Calculated properties

formula & space group & system & functional & remark & result & experiment \\
\hline
Ti2Ir13Rh & P42/mcm & middle pair & DFT-PBEsol & - & density of states within about 0.4 eV of the Fermi level 0.758 states/eV per atom; interaction energy of the pair (negative for attraction) 0.020 eV & - \\
tetragonal RuIr2Cu2Al4 & I-4m2 & - & DFT-r2SCAN & - & volume 15.8 Å³ per atom & - \\
cubic Mo3Pt2N & P4132 & (001) face, 5.1 Å thin film & DFT-r2SCAN & - & mean distance to the nearest neighbour 2.207 Å; distance between the film's outermost nuclei 4.046 Å; shortest distance between two atoms 1.924 Å & - \\
tetragonal silica & I-42d & Si-site Pb (Pb_{Si}), 1-in-16 replacement & DFT-r2SCAN & - & calculated widest gap near the Fermi level 3.413 eV; calculated gap between filled and empty levels 3.413 eV & undoped SiO2 (amorphous, fused silica): band gap 8.9 eV \\
rhombohedral KInH & R-3m & (11-20) face, 5.1 Å thin film & DFT-PBEsol & - & ionization energy 2.73 eV & - \\
monoclinic Hf5TaC6 & C2/m & (010) face, 4.9 Å thin film & DFT-HSE06 & - & calculated band gap 0.00 eV & - \\
orthorhombic SmCoGe & Pnma & - & DFT-r2SCAN & doubtful & density of states within about 0.4 eV of the Fermi level 1.202 states/eV per atom; spin polarisation near the Fermi level 50.33 %; largest spin moment on one atom 5.287 μB & - \\
antifluorite Mg2Ge & Fm-3m & (110) surface, 6.7 Å film & MGGAC & - & ionization energy 4.29 eV & - \\